Zn$_{2}$SiO$_{5}$ [Imm2]; r²SCAN shifted to the HSE06 gap; long-wavelength refractive index: 1.62; ε$_{∞}$: 2.61; 589 nm refractive index: 1.63; double refraction at long wavelengths: 0.074; double refraction for 589 nm light: 0.077; constringence: 51
Ti$_{4}$CoNi intermetallic [P4/mmm]; r²SCAN with spin–orbit coupling; spin contribution to the magnetization: 0.09 T
RuRhCuGe [F-43m]; r2SCAN; interband contribution to ε$_{2}$ at 3 eV: 11; interband contribution to ε$_{2}$ at 5 eV: 7.7
CoTh$_{4}$Se$_{2}$S [P2/m]; r²SCAN+rVV10; computed E$_{gap}$: 0.00 eV
C$_{32}$H$_{24}$Br$_{4}$N$_{8}$O$_{10}$Zn [P$\bar{1}$]; r²SCAN+rVV10; elastic stiffness constant C$_{44}$: 13.0 GPa; elastic stiffness constant C$_{55}$: 12.3 GPa; elastic stiffness constant C$_{66}$: 9.3 GPa; elastic stiffness constant C$_{14}$: -2.2 GPa; elastic stiffness constant C$_{15}$: -15.3 GPa; elastic stiffness constant C$_{16}$: 9.6 GPa
sodium vanadium selenide (NaVSe$_{2}$) [R$\bar{3}$m]; r2SCAN; Re ε$_{r}$ at 633 nm wavelength: 9.1; imaginary part of the dielectric constant at a wavelength of 633 nm: 3.9
NASICON-type NaZr$_{2}$(PO$_{4}$)$_{3}$; r2SCAN; m$_{e}$* in the ab plane: 10 mₑ; m$_{e}$* along c: 7.5 mₑ
Bi$_{2}$TeS$_{5}$ [Cmcm]; r²SCAN+rVV10; Bader partial charge averaged over Bi sites: 1.40 e; Bader partial charge averaged over Te sites: 1.25 e; Bader partial charge averaged over S sites: -0.81 e